Q: What does MACE-MPA-0 (machine-learned potential) give for CuPtZr₆ (Pm3̄, no. 200)?
A: The bulk elastic modulus is 125 GPa.